DFT results

According to r2SCAN meta-GGA, oxygen substituting for fluorine (site 1 of 2) in F6In2Zr [C2/m] (site fraction 1/18) has a total magnetization of the cell of 1 μ_B and a largest atomic spin magnetic moment of 0.130 μ_B. At the HSE06 hybrid DFT level, a (100)-oriented Au3V surface [P4/nmm] (6.2 Å thin film) shows a density of states N(E) averaged over approximately E_F ± 0.2 eV of 0.405 states/eV per atom. According to PBEsol+DMFT, V8Ga2C3N3 [P-3m1] has a largest persistent d-electron local moment in the paramagnet of 0.400 μ_B and a largest unscreened (instantaneous) d-shell local moment of 1.833 μ_B. According to MS-PBEl, the (11-20) surface of Y2TeS [R3m] (7.9 Å film) has a density of states N(E) averaged over approximately E_F ± 0.2 eV of 0.656 states/eV per atom. According to DFT-LDA, AlAs4Ga5N2 [Cm] has a density of states N(E) averaged over approximately E_F ± 0.4 eV of 0.033 states/eV per atom. At the HISS level, BaCd2K2Te4 [C2/m] shows a theoretical energy gap of 2.31 eV. According to r2SCAN+D3(BJ), hafnium substituting for vanadium in NiSe6V2 [C2/m] (site fraction 1/6) has an a-axis length of 12.40 Å, a lattice parameter b of 3.274 Å, a c-axis lattice parameter of 10.15 Å, an average of the 7 shortest interatomic distances from the doping site of 2.670 Å and a change in average atomic volume of 3.163 %. At the DFT-LDA level, tin substituting for germanium in AlFeGe [I4mm] (site fraction 1/9) (remark: doubtful: it includes the strain energy of another functional's geometry) shows a ΔE_sub of 1.07 eV.